Within DD-RSH-CAM, orthorhombic BeSiN2 (Pna21) is found to have a theoretical widest gap near the Fermi level of 7.633 eV and a theoretical gap between filled and empty levels of 7.633 eV.

Within DFT-HSE06, a S substitutional on O (S_O) (site 3 of 4) in Ba2ZnO3 (C2/c, No. 15) (1 of 12 replaced) is found to have a theoretical widest gap near the Fermi level of 4.245 eV and a theoretical gap between filled and empty levels of 4.245 eV.

In6P4AsSb (P3m1, No. 156) was studied in DFT-HSE06, where its theoretical widest gap near the Fermi level equals 0.232 eV and its theoretical gap between filled and empty levels equals 0.232 eV.

A Ga substitutional on Ge (Ga_Ge) in ordered SnGe0.5Si1.5N4 (C2/m, No. 12) (1 of 4 replaced) was studied in DFT-HSE06, where its theoretical widest gap near the Fermi level equals 2.556 eV and its theoretical gap between filled and empty levels equals 0.000 eV.

Within DFT-PBEsol, ordered In0.5Ga0.5S0.75Te0.25 (Pm, No. 6) is found to have a theoretical widest gap near the Fermi level of 0.601 eV and a theoretical gap between filled and empty levels of 0.601 eV.

A neutral N-site vacancy (V_N) (next to 2 Al and 2 In) in ordered In0.4Al0.6N (C2, No. 5) (30 atoms/cell) was studied in DFT-HSE06, where its theoretical widest gap near the Fermi level equals 2.781 eV and its theoretical gap between filled and empty levels equals 0.000 eV.

cubic perovskite potassium metatantalate was studied in DFT-PBEsol, where its theoretical widest gap near the Fermi level equals 2.082 eV and its theoretical gap between filled and empty levels equals 2.082 eV. As measured, it has a band gap of 3.6 eV (n-type).

Within r2SCAN+D4, neutral Te on the I site (Te_I) in ordered GaTeBr0.5I0.5 (Cm, No. 8) (36 atoms/cell) is found to have a theoretical widest gap near the Fermi level of 0.525 eV and a theoretical gap between filled and empty levels of 0.525 eV.

Within B1WC, a Se substitutional on S (Se_S) in AgInGeS4 (I-4, No. 82) (1 of 20 replaced) is found to have a theoretical widest gap near the Fermi level of 2.581 eV and a theoretical gap between filled and empty levels of 2.581 eV.

Ca2MgPAs (Cmc21, No. 36) was studied in DFT-r2SCAN, where its theoretical widest gap near the Fermi level equals 1.698 eV and its theoretical gap between filled and empty levels equals 1.698 eV.

Within DFT-HSE06, Ba3YSb3 (C2/c) is found to have a theoretical widest gap near the Fermi level of 0.762 eV and a theoretical gap between filled and empty levels of 0.762 eV.

ScGeNbO6 (P42nm, No. 102) was studied in DFT-HSE06, where its theoretical widest gap near the Fermi level equals 3.644 eV and its theoretical gap between filled and empty levels equals 3.644 eV.